DFT results

* paraelectric lithium metaniobate: WC theoretical band-gap energy 2.6 eV; vs measured: LiNbO3 (trigonal, R3c): band gap = 4.0 eV
* NiOCl, sheet, on the lattice of CrOCl: PBE theoretical band-gap energy 0.0 eV
* ZnS (zinc monosulfide) [P63/mmc, No. 194]: LDA theoretical band-gap energy 0.4 eV; vs measured: ZnS (zincblende, F-43m): band gap = 3.7 eV (300 K)
* cryolite-type Na3LuF6 [P21/c, No. 14], on the lattice of Na3ScF6: HSE06 theoretical band-gap energy 8.8 eV